DFT results

* V_Ga near the Al2O3/In0.5Ga0.5As(110) interface, In0.5Ga0.5As side of interface 2, 9.1 Å in, lower In0.5Ga0.5As (110) face against Al2O3, 4 As first neighbours: DFT-HSE06 (remark: one site in one model; the defect moves or rebonds away from this site) net spin moment of the cell at charge 0 1 μB, shortest distance between As atoms on opposite sides of the vacancy, charge state 0 2.47 angstrom, maximum on-site spin moment from Hirshfeld partitioning, on Ga, charge state 0 0.26 μB